Computed values

| Crystal | Space group | Theory | Remark | Result |
|---|---|---|---|---|
| cubic BaHfIrAl | F-43m | BEEF-vdW | - | extinction coefficient at 193 nm 2.353 |
| Cs2HgTe2 | I4/mmm | GGA-PBEsol | - | extinction coefficient at 193 nm 1.427; polarization-averaged long-wavelength refractive index 1.950 |
| SrHfIrAl | F-43m | BEEF-vdW | - | extinction coefficient at 193 nm 2.004 |
| tetragonal BaHgF4 | P4/mmm | HSE | doubtful: two programs disagree under PBEsol | extinction coefficient at 193 nm 0.357 |